wurtzite GaN (P63mc), Ag on Ga's site, charge 0, spin 1, about Cs symmetry, nucleus: Ga with 4 N at 1.94 to 1.95 Å, 1.94 Å from the atom with the most spin, mean of 2 alike, the lower in axial coupling's size of 2 such / HSE06 / nuclear quadrupole coupling constant (NQCC) of gallium-69 8.42 MHz / quadrupolar asymmetry parameter ηQ 0.07 / Voronoi spin population of the atom -0.002 electrons / net s-electron spin within the atom's projector augmented-wave sphere -0.003 electrons / p contribution to the site's PAW-sphere spin magnetisation -0.005 electrons / d contribution to the site's PAW-sphere spin magnetisation 0.005 electrons